Calculations on polar o-Hf0.5Zr0.5O2 with 6.25% of the cations replaced by Ge (ε = 0% (biaxial), (001) film, Hf15Zr15Ge2O64 SQS supercell, uniform P reversal along the tetragonal-mediated path) with LDA (remark: not checked against measurements; the tetragonal structure is distorted) yield an energy barrier for polarization reversal of 36.6 meV per formula unit, a ΔE between final and initial polarization states, E_final − E_initial, with dopants kept on their original sites of 9.3 meV per formula unit and a spontaneous polarization Ps (half the switched charge along c) of 49.1 μC cm⁻². Calculations on polar orthorhombic (Pca21) HfO2 with Ca on 3.12% of the cation sites and compensating vacancies on 1.56% of the O sites ((001) film at -1% biaxial strain, one quasi-random Hf31CaO63 cell, uniform polarization reversal through the tetragonal structure) with r²SCAN+rVV10 (remark: not checked against measurements) yield an energy barrier for polarization reversal of 68.7 meV per formula unit, a ΔE between final and initial polarization states, E_final − E_initial, with dopants kept on their original sites of 19.5 meV per formula unit and a spontaneous polarization Ps (half the switched charge along c) of 52.4 μC cm⁻². Calculations on polar o-ZrO2 with 6.25% of the cations replaced by Si ((111)-oriented film at -2% epitaxial strain, biaxial, one Zr30Si2O64 special quasirandom structure, uniform switching through the Pbcm phase, oxygen ions passing through the cation planes) with r²SCAN+rVV10 (remark: not checked against measurements; the polar phase is strongly distorted) yield an energy barrier for polarization reversal of 128.3 meV per formula unit, a ΔE between final and initial polarization states, E_final − E_initial, with dopants kept on their original sites of -17.8 meV per formula unit, a spontaneous polarization Ps (half the switched charge along c) of 82.6 μC cm⁻² and an out-of-plane Ps of 49.6 μC cm⁻². Calculations on the polar Pca2₁ phase of Hf0.5Zr0.5O2 with 6.25 cat.% Er and compensating vacancies on 1.56% of O sites (zero stress, single Hf15Zr15Er2O63 SQS, lowest-energy unconstrained switching path found, 32 f.u. reversed) with PBEsol (remark: not checked against measurements) yield an energy barrier for polarization reversal of 38.4 meV per formula unit. With r²SCAN+rVV10, we obtain for the polar Pca2₁ phase of Hf0.5Zr0.5O2 with 6.25 cat.% Co and compensating vacancies on 3.12% of O sites (no applied stress, Hf15Zr15Co2O62 quasirandom supercell (one configuration), homogeneous reversal via polar-spacer layer interchange) (remark: not checked against measurements) an energy barrier for polarization reversal of 47.7 meV per formula unit, a ΔE between final and initial polarization states, E_final − E_initial, with dopants kept on their original sites of 34.8 meV per formula unit and a spontaneous polarization Ps (half the switched charge along c) of 45.4 μC cm⁻². Calculations on polar orthorhombic (Pca21) ZrO2 with Y on 6.25% of the cation sites, compensating vacancies on 1.56% of the O sites and uncompensated vacancies on 1.56% of the O sites (stress-free, one quasi-random Zr30Y2O62 cell, uniform polarization reversal with the polar and spacer layers swapping roles) with r²SCAN+rVV10 (remark: not checked against measurements) yield an energy barrier for polarization reversal of 30.5 meV per formula unit, a ΔE between final and initial polarization states, E_final − E_initial, with dopants kept on their original sites of 7.4 meV per formula unit and a spontaneous polarization Ps (half the switched charge along c) of 51.6 μC cm⁻². Calculations on wurtzite GaN with Zn on 33.3% of the cation sites and Nb on 16.7% of the cation sites (stress-free, one quasi-random Ga24Zn16Nb8N48 cell, lowest unconstrained path found for polarization reversal in 48 formula units) with LDA (remark: not checked against measurements) yield an energy barrier for polarization reversal of 59.6 meV per formula unit. With r²SCAN+rVV10, we obtain for the polar Pca2₁ phase of ZrO2 with 3.12 cat.% Ca and compensating vacancies on 1.56% of O sites (ε = -3% (biaxial), (001) film, Zr31CaO63 SQS supercell, uniform P reversal along the tetragonal-mediated path) (remark: not checked against measurements) an energy barrier for polarization reversal of 37.8 meV per formula unit, a ΔE between final and initial polarization states, E_final − E_initial, with dopants kept on their original sites of 21.0 meV per formula unit and a spontaneous polarization Ps (half the switched charge along c) of 57.6 μC cm⁻². With HSE06 on r²SCAN+rVV10 geometries, we obtain for polar orthorhombic (Pca21) Hf0.5Zr0.5O2 with Al on 6.25% of the cation sites and Ta on 6.25% of the cation sites (stress-free, one quasi-random Hf14Zr14Al2Ta2O64 cell, uniform polarization reversal with the polar and spacer layers swapping roles) (remark: not checked against measurements; may be too low, as this method's own top may lie elsewhere; another path to the same state is lower) an energy barrier for polarization reversal of 16.4 meV per formula unit. Calculations on polar o-ZrO2 with 6.25% of the cations replaced by Ge ((001)-oriented film at -1% epitaxial strain, biaxial, one Zr30Ge2O64 special quasirandom structure, uniform switching through the Pbcm phase, oxygen ions passing through the cation planes) with r²SCAN+rVV10 (remark: not checked against measurements) yield an energy barrier for polarization reversal of 135.9 meV per formula unit, a ΔE between final and initial polarization states, E_final − E_initial, with dopants kept on their original sites of 0.3 meV per formula unit and a spontaneous polarization Ps (half the switched charge along c) of 75.4 μC cm⁻². With LDA, we obtain for wurtzite GaN alloyed with Sc at 41.7% of the cation sites (film orientation (0001), biaxial strain +2%, one Ga28Sc20N48 SQS, switching path: uniform, via layered hexagonal) (remark: not checked against measurements) an energy barrier for polarization reversal of 139.8 meV per formula unit and a ΔE between final and initial polarization states, E_final − E_initial, with dopants kept on their original sites of -1.5 meV per formula unit. With HSE06 on r²SCAN+rVV10 geometries, we obtain for wurtzite GaN alloyed with B at 8.33% of the cation sites (film orientation (0001), biaxial strain +2%, one Ga44B4N48 SQS, switching path: uniform, via layered hexagonal) (remark: not checked against measurements) an energy barrier for polarization reversal of 414.9 meV per formula unit. With HSE06 on r²SCAN+rVV10 geometries, we obtain for polar orthorhombic (Pca21) ZrO2 with Sn on 3.12% of the cation sites and uncompensated vacancies on 3.12% of the O sites (stress-free, one quasi-random Zr31SnO62 cell, uniform polarization reversal with the polar and spacer layers swapping roles) (remark: not checked against measurements) an energy barrier for polarization reversal of 29.5 meV per formula unit. With r²SCAN+rVV10, we obtain for the polar Pca2₁ phase of ZrO2 with 6.25 cat.% Ni and compensating vacancies on 3.12% of O sites (no applied stress, Zr30Ni2O62 quasirandom supercell (one configuration), homogeneous reversal via polar-spacer layer interchange) (remark: not checked against measurements) an energy barrier for polarization reversal of 27.9 meV per formula unit, a ΔE between final and initial polarization states, E_final − E_initial, with dopants kept on their original sites of 20.4 meV per formula unit and a spontaneous polarization Ps (half the switched charge along c) of 42.8 μC cm⁻². With PBEsol, we obtain for wurtzite AlN with 16.7% La on the cation sublattice, the La atoms occupying only every other basal plane (Al40La8N48 cell relaxed to zero stress, P reversal in 48 f.u., lowest-energy path obtained with no constraints imposed) (remark: not checked against measurements) an energy barrier for polarization reversal of 55.0 meV per formula unit. Calculations on the polar o-phase of ZrO2 (Pca2_1) with Si substituting 3.12% of the cations and 1.56% of the O sites left vacant without charge compensation (no applied stress, one quasirandom Zr31SiO63 supercell, single-domain homogeneous reversal, Pbcm-mediated, O crossing from one side of the cation planes to the other) with r²SCAN (remark: not checked against measurements) yield an energy barrier for polarization reversal of 152.1 meV per formula unit, a ΔE between final and initial polarization states, E_final − E_initial, with dopants kept on their original sites of 15.4 meV per formula unit and a spontaneous polarization Ps (half the switched charge along c) of 72.0 μC cm⁻². Calculations on La/Ta co-substituted Pca2₁ Hf0.5Zr0.5O2 (La on 6.25% of cation sites, Ta on 6.25% of cation sites) (no applied stress, Hf14Zr14La2Ta2O64 quasirandom supercell (one configuration), homogeneous reversal via polar-spacer layer interchange) with HSE06 on r²SCAN+rVV10 geometries (remark: not checked against measurements; may be too low, as this method's own top may lie elsewhere; another path to the same state is lower) yield an energy barrier for polarization reversal of 31.5 meV per formula unit. Calculations on Lu/Nb co-substituted Pca2₁ HfO2 (Lu on 3.12% of cation sites, Nb on 3.12% of cation sites) (no applied stress, one quasirandom Hf30LuNbO64 supercell, single-domain homogeneous reversal, Pbcm-mediated, O crossing from one side of the cation planes to the other) with PBEsol (remark: not checked against measurements) yield an energy barrier for polarization reversal of 164.0 meV per formula unit, a ΔE between final and initial polarization states, E_final − E_initial, with dopants kept on their original sites of 0.3 meV per formula unit and a spontaneous polarization Ps (half the switched charge along c) of 67.7 μC cm⁻². Calculations on wurtzite Al0.75Sc0.25N alloyed with La at 8.33% of the cation sites (film orientation (0001), biaxial strain 0%, one Al32Sc12La4N48 SQS, switching path: uniform, via layered hexagonal) with PBEsol (remark: not checked against measurements) yield an energy barrier for polarization reversal of 296.5 meV per formula unit, a ΔE between final and initial polarization states, E_final − E_initial, with dopants kept on their original sites of 20.5 meV per formula unit and a spontaneous polarization Ps (half the switched charge along c) of 109.0 μC cm⁻². Calculations on wurtzite GaN alloyed with La at 8.33% of the cation sites ((0001) film, in-plane biaxial strain +2%, a single quasi-random Ga44La4N48 configuration, best (lowest) unconstrained path found for reversing P in 48 f.u.) with LDA (remark: not checked against measurements) yield an energy barrier for polarization reversal of 81.8 meV per formula unit. With r²SCAN, we obtain for the polar Pca2₁ phase of HfO2 with 3.12 cat.% Sr and compensating vacancies on 1.56% of O sites ((111) film, in-plane biaxial strain 0%, a single quasi-random Hf31SrO63 configuration, best (lowest) unconstrained path found for reversing P in 32 f.u.) (remark: not checked against measurements) an energy barrier for polarization reversal of 49.7 meV per formula unit. With HSE06 on r²SCAN+rVV10 geometries, we obtain for wurtzite Al0.75Sc0.25N alloyed with In at 4.17% of the cation sites (zero stress, single Al34Sc12In2N48 SQS, lowest-energy unconstrained switching path found, 48 f.u. reversed) (remark: not checked against measurements) an energy barrier for polarization reversal of 72.4 meV per formula unit. Calculations on the polar Pca2₁ phase of ZrO2 with 6.25 cat.% Al and compensating vacancies on 1.56% of O sites ((111) film, 0% biaxial strain, Zr30Al2O63 SQS cell, homogeneous polarization switching with polar and spacer layers interchanged) with HSE06 on r²SCAN+rVV10 geometries (remark: not checked against measurements) yield an energy barrier for polarization reversal of 25.9 meV per formula unit. Calculations on the polar Pca2₁ phase of Hf0.5Zr0.5O2 with 12.5 cat.% Y and compensating vacancies on 3.12% of O sites (zero stress, single Hf14Zr14Y4O62 SQS, lowest-energy unconstrained switching path found, 32 f.u. reversed) with r²SCAN+rVV10 (remark: not checked against measurements) yield an energy barrier for polarization reversal of 68.7 meV per formula unit. Calculations on wurtzite AlN co-doped with Ca (8.33% of cation sites) and V (4.17% of cation sites) (zero stress, single Al42Ca4V2N48 SQS, lowest-energy unconstrained switching path found, 48 f.u. reversed) with LDA (remark: not checked against measurements) yield an energy barrier for polarization reversal of 68.6 meV per formula unit. With HSE06 on r²SCAN+rVV10 geometries, we obtain for the polar Pca2₁ phase of Hf0.5Zr0.5O2 with 3.12 cat.% Mg and compensating vacancies on 1.56% of O sites (ε = -3% (biaxial), (111) film, Zr16Hf15MgO63 SQS supercell, uniform P reversal along the tetragonal-mediated path) (remark: not checked against measurements; the tetragonal structure is no minimum here, so the path may pass by others) an energy barrier for polarization reversal of 22.2 meV per formula unit. With LDA, we obtain for wurtzite AlN alloyed with Y at 16.7% of the cation sites (film orientation (0001), biaxial strain +1%, one Al40Y8N48 SQS, switching path: uniform, via layered hexagonal) (remark: not checked against measurements) an energy barrier for polarization reversal of 299.0 meV per formula unit and a ΔE between final and initial polarization states, E_final − E_initial, with dopants kept on their original sites of 3.8 meV per formula unit. With r²SCAN, we obtain for w-AlN with mutually compensating cation and nitrogen vacancies (2.08% and 2.08% of the respective sublattices) (Al47N47 cell relaxed to zero stress, P reversal in 48 f.u., lowest-energy path obtained with no constraints imposed) (remark: not checked against measurements) an energy barrier for polarization reversal of 72.1 meV per formula unit. With HSE06 on r²SCAN+rVV10 geometries, we obtain for polar o-phase ZrO2 with Ce replacing 12.5% of the cations plane by plane, in adjacent cation planes normal to its b axis (polar–spacer layer exchange pathway, uniform ferroelectric switching in a Zr28Ce4O64 supercell at zero stress) (remark: not checked against measurements) an energy barrier for polarization reversal of 21.2 meV per formula unit. Calculations on polar orthorhombic (Pca21) ZrO2 with Gd on 6.25% of the cation sites and compensating vacancies on 1.56% of the O sites (stress-free, one quasi-random Zr30Gd2O63 cell, uniform polarization reversal with the polar and spacer layers swapping roles) with PBEsol (remark: not checked against measurements) yield an energy barrier for polarization reversal of 20.4 meV per formula unit, a ΔE between final and initial polarization states, E_final − E_initial, with dopants kept on their original sites of 6.7 meV per formula unit and a spontaneous polarization Ps (half the switched charge along c) of 48.4 μC cm⁻². Calculations on the polar Pca2₁ phase of Hf0.5Zr0.5O2 with 6.25 cat.% Y and compensating vacancies on 1.56% of O sites ((111) film, in-plane biaxial strain +2%, a single quasi-random Hf15Zr15Y2O63 configuration, best (lowest) unconstrained path found for reversing P in 32 f.u.) with r²SCAN (remark: not checked against measurements) yield an energy barrier for polarization reversal of 18.5 meV per formula unit. With PBEsol, we obtain for wurtzite AlN alloyed with Y at 33.3% of the cation sites (zero external stress, single Al32Y16N48 SQS cell, concerted ferroelectric switching via layered hexagonal geometry) (remark: not checked against measurements) an energy barrier for polarization reversal of 166.6 meV per formula unit and a ΔE between final and initial polarization states, E_final − E_initial, with dopants kept on their original sites of 1.2 meV per formula unit.